Computed values

We ran r2SCAN on interstitial O in amorphous InGaZnO4 of low density (5.24 g/cm³) (at a site where it rests at charge 0 as a peroxide ion, with O bonded to Ga at 1.87 Å, Zn at 2.11 Å, and O bonded to Ga at 1.91 Å, In at 2.54 Å) (remark: a learned potential made the glass; not checked against measurements, and a related check on crystals missed; a single hole may be bound too weakly; one site in one model; a lower form of another sort isn't counted; the holes would rather be in the valence band) and found that its (-/2-) defect level below the bottom of the conduction band is 1.29 eV and its (-/2-) defect level above the top of the valence band is -0.04 eV.